PBEsol on r2SCAN geometries run on HfN (Fm-3m), Si migration by the vacancy mechanism, on Hf's site, paired with a vacancy of Hf (remark: the same calculation in r2SCAN missed its lab check) finished: activation energy of diffusion at a fixed vacancy concentration = 4.14 eV
optB86b-vdW on r2SCAN geometries run on tungsten silicide (WSi2) (I4/mmm, No. 139), vacancy-assisted nickel migration, on W's site, paired with a vacancy of W (remark: the same calculation in r2SCAN missed its lab check; may not be converged with the cell's size; an upper bound) finished: activation energy of diffusion at a fixed vacancy concentration = 6.07 eV
r²SCAN run on ruthenium monoaluminide (RuAl) (Pm-3m, No. 221), vacancy-assisted iron migration, on Al's site, paired with a vacancy of Al (remark: this method missed its lab check; the vacancy wasn't relaxed in its final electronic state) finished: activation energy of diffusion at a fixed vacancy concentration = 3.91 eV
r²SCAN run on nickel monoaluminide (NiAl) (Pm-3m, No. 221), vacancy-assisted hafnium migration, on Al's site, paired with a vacancy of Al (remark: this method missed its lab check; an upper bound) finished: activation energy of diffusion at a fixed vacancy concentration = 1.79 eV
r²SCAN run on titanium trialuminide (TiAl3) (I4/mmm, No. 139), vacancy-assisted palladium migration, on Al's site, paired with a vacancy of Al (remark: this method missed its lab check) finished: activation energy of diffusion at a fixed vacancy concentration = 1.07 eV